{"compound": "gas-phase dissociation BH(NMe3) → B(NMe3) + H", "method": "CCSD(T)//ωB97X-D3(BJ)", "remark": "not checked against measurements; a ground state's spin is unsure", "BDE at 0 K [eV]": 3.64}
{"compound": "gas-phase bond fission of SiH(OH)3 yielding Si(OH)3 + H", "method": "r2SCAN-D4//ωB97X-D3(BJ)", "remark": "not checked against measurements", "BDE at 0 K [eV]": 3.89}
{"compound": "vapor-phase CF3CHFCHF2 splitting into neutral CHF2CHF and CF3 fragments", "system": "parent molecule: 1,1,1,2,3,3-hexafluoropropane", "method": "r2SCAN-D4//ωB97X-D3(BJ)", "remark": "not checked against measurements", "BDE at 0 K [eV]": 3.66}
{"compound": "the gas-phase dissociation Nb(O)Me2 → Nb(O)Me + CH3", "method": "B2GP-PLYP-D3(BJ)//ωB97X-D3(BJ)", "remark": "not checked against measurements", "BDE at 0 K [eV]": 2.97}
{"compound": "the gas-phase dissociation IrCp(CO)(PMe3) → Ir(CO)(PMe3) + Cp", "method": "ωB97M-V//ωB97X-D3(BJ)", "remark": "not checked against measurements", "BDE at 0 K [eV]": 3.95}
{"compound": "gas-phase bond fission of InHI2 yielding InHI + I", "method": "B2GP-PLYP-D3(BJ)//ωB97X-D3(BJ)", "remark": "not checked against measurements", "BDE at 0 K [eV]": 2.82}
{"compound": "gas-phase dissociation InMe(OH) → InMe + OH", "method": "B2GP-PLYP-D3(BJ)//ωB97X-D3(BJ)", "remark": "not checked against measurements", "BDE at 0 K [eV]": 2.41}
{"compound": "gas-phase dissociation SnCl3(OSiMe3) → SnCl2(OSiMe3) + Cl", "method": "B2GP-PLYP-D3(BJ)//ωB97X-D3(BJ)", "remark": "not checked against measurements", "BDE at 0 K [eV]": 3.58}
{"compound": "the gas-phase dissociation NiCl2(cod) → NiCl2 + cod", "system": "cod: 1,5-cyclooctadiene", "method": "r2SCAN-D4//ωB97X-D3(BJ)", "remark": "not checked against measurements", "BDE at 0 K [eV]": 1.34}
{"compound": "the gas-phase dissociation Rh(thd)(CO)2 → Rh(thd)(CO) + CO", "system": "thd: 2,2,6,6-tetramethyl-3,5-heptanedionato", "method": "B2GP-PLYP-D3(BJ)//ωB97X-D3(BJ)", "remark": "not checked against measurements", "BDE at 0 K [eV]": 2.44}
{"compound": "vapor-phase SnCl3(NiPr2) splitting into neutral SnCl3 and NiPr2 fragments", "method": "ωB97M-V//ωB97X-D3(BJ)", "remark": "not checked against measurements", "BDE at 0 K [eV]": 2.55}
{"compound": "gas-phase dissociation Htriaz → CH3CHNNNHCH(CH3)2 + CH3", "system": "parent molecule: 1,3-diisopropyltriazene", "method": "B2GP-PLYP-D3(BJ)//ωB97X-D3(BJ)", "remark": "not checked against measurements", "BDE at 0 K [eV]": 2.97}
{"compound": "the gas-phase dissociation CHBr → CH + Br", "method": "ωB97M-V//ωB97X-D3(BJ)", "remark": "not checked against measurements; a ground state's spin is unsure", "BDE at 0 K [eV]": 3.31}
{"compound": "the gas-phase dissociation VOF2 → VF2 + O", "method": "r2SCAN-D4//ωB97X-D3(BJ)", "remark": "not checked against measurements", "BDE at 0 K [eV]": 6.30}
{"compound": "gas-phase dissociation Ir(hfac)(CO) → Ir(CO) + hfac", "system": "hfac: hexafluoroacetylacetonato", "method": "r2SCAN-D4//ωB97X-D3(BJ)", "remark": "not checked against measurements", "BDE at 0 K [eV]": 3.90}
{"compound": "the gas-phase dissociation HfCpCl3 → HfCpCl2 + Cl", "method": "B2GP-PLYP-D3(BJ)//ωB97X-D3(BJ)", "remark": "not checked against measurements", "BDE at 0 K [eV]": 5.10}
{"compound": "gas-phase dissociation SiH2(OSiMe3) → SiH(OSiMe3) + H", "method": "B2GP-PLYP-D3(BJ)//ωB97X-D3(BJ)", "remark": "not checked against measurements", "BDE at 0 K [eV]": 2.43}
{"compound": "vapor-phase ZrF(OH) splitting into neutral ZrF and OH fragments", "method": "PBE0-D3(BJ)//ωB97X-D3(BJ)", "remark": "not checked against measurements; a ground state's spin is unsure", "BDE at 0 K [eV]": 5.61}
{"compound": "gas-phase dissociation Mo(NtBu)Cl → MoCl + NtBu", "method": "B2GP-PLYP-D3(BJ)//ωB97X-D3(BJ)", "remark": "not checked against measurements", "BDE at 0 K [eV]": 4.94}
{"compound": "the gas-phase dissociation CF2ICF2I → CF2ICF2 + I", "system": "parent molecule: tetrafluoro-1,2-diiodoethane", "method": "r2SCAN-D4//ωB97X-D3(BJ)", "remark": "not checked against measurements", "BDE at 0 K [eV]": 2.01}
{"compound": "gas-phase bond fission of ZrI4 yielding ZrI3 + I", "method": "B2GP-PLYP-D3(BJ)//ωB97X-D3(BJ)", "remark": "not checked against measurements", "BDE at 0 K [eV]": 3.64}
{"compound": "gas-phase dissociation GaCl3(OMe2) → GaCl3 + Me2O", "method": "B2GP-PLYP-D3(BJ)//ωB97X-D3(BJ)", "remark": "not checked against measurements", "BDE at 0 K [eV]": 1.12}
{"compound": "vapor-phase HfCl3(NC4H8) splitting into neutral HfCl3 and NC4H8 fragments", "system": "ligand: pyrrolidino", "method": "r2SCAN-D4//ωB97X-D3(BJ)", "remark": "not checked against measurements", "BDE at 0 K [eV]": 3.98}
{"compound": "gas-phase dissociation GaMe2Cl → GaMeCl + CH3", "method": "ωB97M-V//ωB97X-D3(BJ)", "remark": "not checked against measurements", "BDE at 0 K [eV]": 3.20}
{"compound": "gas-phase bond fission of SeOBr yielding SeBr + O", "method": "r2SCAN-D4//ωB97X-D3(BJ)", "remark": "not checked against measurements", "BDE at 0 K [eV]": 4.12}
{"compound": "gas-phase dissociation NbO(OMe)2 → Nb(OMe)2 + O", "method": "CCSD(T)//ωB97X-D3(BJ)", "remark": "not checked against measurements; some of this molecule's thresholds have a large triples correction", "BDE at 0 K [eV]": 7.30}
{"compound": "gas-phase dissociation GaMe(OSiH3) → GaMe + SiH3O", "method": "ωB97M-V//ωB97X-D3(BJ)", "remark": "not checked against measurements", "BDE at 0 K [eV]": 3.05}
{"compound": "gas-phase dissociation TaCl(OEt) → Ta(OEt) + Cl", "method": "ωB97M-V//ωB97X-D3(BJ)", "remark": "not checked against measurements; a ground state's spin is unsure; spin-contaminated", "BDE at 0 K [eV]": 5.42}
{"compound": "splitting of AsN(g) into atomic arsenic and atomic nitrogen", "system": "parent molecule: arsenic mononitride", "method": "CCSD(T)//ωB97X-D3(BJ)", "remark": "not checked against measurements", "BDE at 0 K [eV]": 4.75}
{"compound": "the gas-phase dissociation MoCp2Cl → MoCp2 + Cl", "method": "r2SCAN-D4//ωB97X-D3(BJ)", "remark": "not checked against measurements", "BDE at 0 K [eV]": 3.56}
{"compound": "gas-phase bond fission of CFClI yielding CClI + F", "method": "ωB97M-V//ωB97X-D3(BJ)", "remark": "not checked against measurements", "BDE at 0 K [eV]": 4.29}
{"compound": "the gas-phase dissociation SiHF2Br → SiHF2 + Br", "method": "B2GP-PLYP-D3(BJ)//ωB97X-D3(BJ)", "remark": "not checked against measurements", "BDE at 0 K [eV]": 4.16}